Computed values

[DFT-PBEsol] Zn2SSe (P-4m2), -0.8% biaxial strain in the (001) plane: lattice constant a = 3.857 Å, lattice constant c = 5.550 Å, density = 4.863 g/cm³, mean distance to the nearest neighbour = 2.355 Å, shortest distance from Se to its first shell of neighbours = 2.420 Å, longest distance from Se to its first shell of neighbours = 2.420 Å